| crystal | symmetry | system | theory | remark | result |
|---|---|---|---|---|---|
| TiZn2Si | No. 123 | under biaxial strain of -2% in the (001) plane | HSE06 hybrid DFT | - | mean atomic volume 13.8 Å^3/atom |
| Ba2MgCu | No. 160 | - | HSE06 hybrid DFT | without LO-TO splitting | ω_max(Γ) 204 1/cm |
| LiSrSb | No. 194 | - | mBJ | - | electron effective mass m* 0.41 m_e |
| PdCu4Sb | No. 216 | at 4 gigapascals | r2SCAN meta-GGA | without LO-TO splitting | ω_max(Γ) 345 1/cm |
| Ti3MoRu2 | P4/mmm | - | PET-OMat-S (machine-learned potential) | - | Voigt–Reuss–Hill shear modulus 73.03 GPa; E_Hill 194.8 GPa; elastic stiffness c11 326.5 GPa; elastic stiffness c12 141.6 GPa; elastic stiffness c13 125.9 GPa; elastic stiffness c33 319.8 GPa |
| Cu2GeS3 | No. 36 | - | r2SCAN meta-GGA | without LO-TO splitting | ω_max(Γ) 404 1/cm |
| ZnInNO | No. 26 | - | PBEsol+U+D4 | doubtful: the gap is so narrow that the bands may be crossed or inverted | calculated direct gap E_g,dir 0.119 eV |
| MnAuF6 | No. 148 | - | DFT (PBEsol) | - | ΔH_f -1.69 eV/atom |
| La6Tl3In | No. 25 | - | DFT (PBEsol) | - | density of states within about 0.4 eV of the Fermi energy 1.036 states/eV per atom; highest zone-center phonon frequency of the computed cell 131.6 1/cm; mixing energy relative to La3In2 and La3Tl2 in the Immm structure 0.845 meV per atom |
| As2Sb2S3Te3 | R-3m | - | r2SCAN+D3(BJ) | - | mean atomic volume 25.6 Å^3/atom |
| PtZnAg2 | No. 187 | - | SOGGA | - | mean atomic volume 15.2 Å^3/atom |
| TiSiC2 | No. 115 | +2.4% uniaxial strain parallel to [100] | SCAN | - | strain energy 6.028 meV per atom; axial stress under uniaxial loading (tensile positive) 6.970 GPa |
| Hf2RhAu3 | P4mm | -1% uniaxial strain along [110] | r2SCAN meta-GGA | - | mean lateral strain ε_lat 0.249 % |
| Pb2LaTaO6 | R-3 | - | r2SCAN meta-GGA | - | mean atomic volume 15.6 Å^3/atom |
| HfZrNbTe6 | No. 156 | under biaxial strain of +1.6% in the (0001) plane | r2SCAN+rVV10 | without LO-TO splitting | ω_max(Γ) 230 1/cm |
| AgHg2GaSe4 | I-42m | - | optPBE-vdW | - | mean atomic volume 28.6 Å^3/atom |